The reaction SiMe3(OMe) → SiMe3* + OMe* (SiMe3(OMe) = methoxytrimethylsilane) on bare Ru(0001) (1.01 nm² cell) was studied in optB88-vdW//r2SCAN+rVV10 (remark: not checked against measurements), where its reaction energy from the separated reactants to the adsorbed products, with the surface annealed equals -0.90 eV.